DFT results

- niobium molybdenum germanide (NbMoGe4) in Pmc21, orthorhombic, neutral point defect V_Nb, 24-atom cell, from the pure elements: DFT (PBE) (remark: doubtful: it includes the strain energy of another functional's geometry) defect formation energy 2.63 eV
- HfMoN2 in P-6m2, (11-20) surface, 8.9 Å film: PET-OMat-S (machine-learned potential) E_surf 1.02 J/m2
- niobium tin sulfide (NbSnS4) in P-3m1, trigonal, point defect Ga_Sn, 1 in 4: optB88-vdW near-Fermi-level density of states (DOS, window half-width ≈ 0.4 eV) 0.468 states/eV per atom
- TaWS2Se2 in P-6m2, hexagonal, point defect Nb_Ta, 1 in 4: PBE+D3(BJ) unit-cell edge length a 3.281 angstrom, c-axis lattice parameter 12.41 angstrom, mean distance between the dopant and its 6 nearest neighbours 2.571 angstrom, per-atom volume change ΔV/V0 -0.162 %
- Nb2W2MoS10 in Cm: r2SCAN+D3(BJ) near-Fermi-level density of states (DOS, window half-width ≈ 0.4 eV) 0.332 states/eV per atom
- Zr2GeSiS2 in P-4m2, neutral Ge interstitial, 24-atom cell, from the pure elements: WC (remark: doubtful: it includes the strain energy of another functional's geometry) defect formation energy 6.63 eV
- GeSb2Te4, point defect Br_Te (3-fold site) in a sheet, 25% Br: DFT (PBEsol) unit-cell edge length a 4.349 angstrom, vertical height h between the lowest and highest atoms 9.966 angstrom, mean distance between the dopant and its 3 nearest neighbours 2.984 angstrom, relative change in area per atom 6.889 %
- ruthenium oxide (RuO2), (100) surface slab, about 11 Å thick, with S for the outermost O: DFT (PBEsol) mean nearest-neighbor separation 1.961 angstrom, vertical height h between the lowest and highest atoms 12.24 angstrom, distance from a substituted site to the nearest host atom in the film 2.255 angstrom
- WGeSi, (001) film, about 12 Å thick ({101} on the underlying tetragonal axes): DFT (PBEsol) unit-cell edge length a 3.256 angstrom, lattice parameter b 8.636 angstrom, mean nearest-neighbor separation 2.592 angstrom, vertical height h between the lowest and highest atoms 10.97 angstrom
- MoSeTe in Cm, neutral Te vacancy (site 1 of 4), 24-atom cell: HSE06@PBE calculated widest DOS gap near the Fermi level EF 0.779 eV, calculated HOMO-LUMO energy gap ΔEHL 0.779 eV
- intermetallic RhPt in R-3m, rhombohedral: DFT (PBEsol) near-Fermi-level density of states (DOS, window half-width ≈ 0.2 eV) 1.662 states/eV per atom, average electron speed at the Fermi level 4.324 10⁵ m/s
- delta-MoN in P63mc, hexagonal, point defect Ru_Mo (site 2 of 2), 1 in 16: PET-OMat-S (machine-learned potential) energy of substitution 2.12 eV
- lonsdaleite Si (0001) surface, 6.4 Å film, hydrogen-capped: DFT (PBEsol) ionisation energy 4.64 eV
- scandium tantalum niobium oxide (Sc2TaNbO8) in Immm, orthorhombic, (001) slab, 6.8 Å film: DFT (PBEsol) E_surf 0.41 J/m2
- Pt4GeSi3 in P21/m, monoclinic: PET-OMAD-S (machine-learned potential) formation energy from the elements -0.68 eV atom⁻¹
- Ti4Al2CN in P-3m1, trigonal, point defect Ga_Al, 1 in 8: DFT (PBE) near-Fermi-level density of states (DOS, window half-width ≈ 0.4 eV) 0.434 states/eV per atom